Compound	Method	Remark	Nearest-neighbour distance to Zn at the preferred adsorption site [Å]	Perpendicular height over the clean surface's highest atom, in the most favorable site [Å]	Bader charge in the ground-state adsorption site [e]	Absolute Hirshfeld spin moment of the adatom at its most stable site [Bohr magnetons]
a single Ru adatom on two layers of pseudomorphic Zn on Cu(111)	r²SCAN+rVV10	the adatom is metastable, as it's lower once it enters or rearranges the surface; functionals disagree on its spin; the added element's arrangement is assumed	2.30	1.52	-0.40	1.25